DFT results

With r2SCAN meta-GGA, we obtain for Cu2InSe2S(100) surface in C2/m, monoclinic a surface formation energy of 0.24 J/m².
With r2SCAN+rVV10, we obtain for Sc10Ge3Te3(10-12) surface in P-62m, hexagonal a surface formation energy of 1.15 J/m².
Calculations on the (110) surface of CuHgTe2 in I-42d with r2SCAN+rVV10 yield a surface formation energy of 0.44 J/m².
With r2SCAN meta-GGA, we obtain for the (0001) face of CeIr2B (cerium iridium boride) in P6222, hexagonal a surface formation energy of 1.58 J/m².
Calculations on the (100) face of Nb3Ir intermetallic in Pm-3n, cubic with r2SCAN+rVV10 yield a surface formation energy of 3.08 J/m².
Calculations on orthorhombic Rb2MoO4(013) surface in Pnma, orthorhombic with r2SCAN meta-GGA yield a surface formation energy of 0.26 J/m².
Calculations on cubic antiperovskite Ca3AsN(310) surface with r2SCAN meta-GGA yield a surface formation energy of 1.05 J/m².
With r2SCAN meta-GGA, we obtain for perovskite LuGaO3(120) surface a surface formation energy of 1.60 J/m².